First-principles data

boron nitride [Fmm2] / GW (G0W0 from PBE) / computed energy band gap 4.92 eV; vs lab value: BN (hexagonal, P63/mmc): band gap 5.8 eV (direct)
SnPbO2, 2D slab, uniaxially strained in-plane by +1%, normal to a shortest lattice vector / HSE06 / computed energy band gap 3.26 eV
Ti4LaPb2NaO12 [P-42m] / PBE0 / computed energy band gap 3.66 eV
B4As3Sb [Cm], -3% (001) biaxial strain / AM05 / computed energy band gap 0.60 eV
monosilane [Cmcm] / r²SCAN / computed energy band gap 0.00 eV
hafnium orthosilicate [P-4m2], at 5 GPa / GGA-PBE / computed energy band gap 2.12 eV; vs lab value: HfSiO4 (amorphous) at ambient pressure: band gap 6.0 eV
ordered W0.5Mo0.5Se2, 2D slab / HSE06@PBE / computed energy band gap 2.09 eV
PtCu2 [Immm] / GGA-PBE / computed energy band gap 0.00 eV